DFT results

We ran r²SCAN + SOC on tetragonal lead titanate (P4mm) and found that its spin splitting ΔE_VB is 13 meV, its linear spin-splitting coefficient for holes is 0.39 eV Å and its SOC-induced conduction-band spin splitting is 0.00 meV.
When monoclinic PuBr₂Cl₃ (Cm) is calculated with r²SCAN+rVV10, the electron effective mass along [010] is 2.7 m_0, the conduction-band effective mass normal to the (001) plane is 9.1 m_0 and the effective electron mass in the a direction is 11 m_0.